Relaxed structures from a DFT study of the aqueous cleavage of the Si-O bond of Si(CH3)2(OH)-OSiH3 (a cluster model of a low-k organosilicate) by two HF; 3 further explicit waters, its parts already together

They can include metastable forms and fragments. Learned potentials proposed many of the starting structures.

The reactants' complex (2 C, 2 F, 18 H, 5 O and 2 Si atoms, singlet), relaxed in B3LYP-D4 in a continuum of water:
29
pbc="F F F"
C -0.604 2.201 -1.188
Si -0.104 1.375 0.386
C 0.337 2.531 1.765
O -1.362 0.383 0.826
O 1.222 0.405 0.069
Si 2.572 -0.141 0.863
F -0.771 -1.648 2.426
F 0.183 -3.057 0.879
O -0.647 -2.586 -1.403
O 1.034 -0.904 -2.396
O -2.673 -1.062 -1.054
H -0.815 1.459 -1.974
H -1.512 2.807 -1.034
H 0.197 2.868 -1.545
H -0.513 3.194 1.997
H 1.198 3.16 1.489
H 0.594 1.976 2.683
H -1.183 -0.314 1.504
H 3.577 0.947 0.939
H 3.116 -1.273 0.081
H 2.222 -0.581 2.233
H 1.146 -0.326 -1.609
H -0.29 -2.799 -0.457
H -0.319 -2.315 1.716
H -1.506 -2.033 -1.278
H 0.026 -1.953 -1.846
H 0.619 -0.342 -3.069
H -3.448 -1.492 -0.659
H -2.298 -0.478 -0.345

The products' complex (2 C, 2 F, 18 H, 5 O and 2 Si atoms, singlet), relaxed in B3LYP-D4 in a continuum of water:
29
pbc="F F F"
C -3.073 -1.404 0.451
Si -1.793 -0.437 -0.454
C -2.395 0.612 -1.848
O -0.909 0.406 0.647
O 1.132 1.945 -0.135
Si 1.54 2.419 -1.67
F -0.751 -1.527 -1.13
F 3.017 1.282 1.447
O 2.013 -1.874 -0.667
O 2.484 -0.991 1.774
O 0.084 -0.91 2.829
H -3.796 -0.723 0.928
H -3.624 -2.061 -0.24
H -2.614 -2.027 1.236
H -2.931 -0.003 -2.589
H -3.089 1.381 -1.472
H -1.561 1.12 -2.357
H -0.175 1.007 0.34
H 2.102 1.286 -2.45
H 0.294 2.892 -2.313
H 2.542 3.514 -1.628
H 2.316 -1.374 0.857
H 1.879 1.711 0.498
H 1.059 -1.793 -0.856
H 2.22 -2.811 -0.805
H 2.764 0.101 1.628
H 1.588 -0.995 2.242
H 0.028 -0.358 3.624
H -0.35 -0.386 2.112

The reactants' complex (2 C, 2 F, 18 H, 5 O and 2 Si atoms, singlet), relaxed in B3LYP-D4 in a continuum of water:
29
pbc="F F F"
C -1.045 1.565 1.746
Si -0.182 1.233 0.146
C 0.173 2.742 -0.868
O 1.208 0.414 0.512
O -1.123 0.194 -0.774
Si -2.191 0.304 -2.037
F -0.082 -2.773 2.428
F 1.273 -3.034 -1.507
O -0.661 -2.498 -0.195
O 2.66 -0.684 -1.429
O 1.494 -0.996 2.733
H -1.254 0.624 2.28
H -0.428 2.203 2.399
H -2.002 2.081 1.568
H 0.794 3.45 -0.295
H -0.76 3.26 -1.149
H 0.713 2.48 -1.792
H -0.842 -1.539 -0.323
H -2.689 -1.062 -2.309
H -1.508 0.845 -3.236
H -3.319 1.194 -1.669
H 0.594 -2.001 2.595
H 1.77 0.047 -0.229
H 0.441 -2.812 -0.929
H -0.48 -2.615 0.767
H 2.211 -1.548 -1.557
H 2.565 -0.221 -2.276
H 1.414 -0.424 1.915
H 1.258 -0.428 3.484

The products' complex (2 C, 2 F, 18 H, 5 O and 2 Si atoms, singlet), relaxed in B3LYP-D4 in a continuum of water:
29
pbc="F F F"
C -2.451 -2.003 -0.565
Si -0.725 -1.361 -0.604
C 0.378 -2.013 -1.932
O -0.778 0.283 -0.585
O 1.537 1.524 -1.019
Si 2.395 1.536 -2.44
F -0.021 -1.811 0.826
F 2.649 1.348 1.352
O -0.818 1.392 3.476
O -2.281 1.717 1.21
O 1.218 -0.053 2.615
H -2.971 -1.752 -1.503
H -2.457 -3.098 -0.449
H -3.014 -1.559 0.272
H 1.408 -1.641 -1.809
H 0.405 -3.114 -1.91
H 0.011 -1.697 -2.922
H 0.064 0.783 -0.766
H 3.368 0.416 -2.48
H 1.392 1.38 -3.517
H 3.126 2.817 -2.604
H 0.828 -0.722 2.019
H 2.01 1.493 -0.147
H -1.351 0.919 4.134
H -1.413 1.504 2.688
H -3.164 1.318 1.233
H -1.781 1.197 0.536
H 1.996 0.714 1.928
H 0.441 0.483 2.965

An intermediate (2 C, 2 F, 18 H, 5 O and 2 Si atoms, singlet), relaxed in B3LYP-D4 in a continuum of water:
29
pbc="F F F"
C 1.909 -1.123 -0.439
Si 0.882 0.422 -0.258
C 1.075 1.962 -1.292
O -0.367 -0.259 -1.65
O -0.41 0.375 0.822
Si -0.934 1.431 1.981
F 1.952 1.048 1.061
F 2.821 -0.144 3.009
O -1.115 -2.798 -1.36
O -1.363 -2.225 1.29
O -2.623 1.203 -1.719
H 2.979 -0.87 -0.395
H 1.698 -1.801 0.405
H 1.715 -1.669 -1.372
H 1.675 2.733 -0.789
H 0.089 2.387 -1.538
H 1.563 1.705 -2.246
H -1.217 0.259 -1.691
H -0.678 2.828 1.557
H -2.39 1.217 2.145
H -0.257 1.175 3.275
H 2.466 0.316 2.232
H -3.147 1.057 -0.915
H -0.387 -3.415 -1.533
H -0.627 -1.225 -1.582
H -1.012 -1.317 1.162
H -1.193 -2.757 -0.373
H -2.37 2.139 -1.677
H -0.734 -2.654 1.89
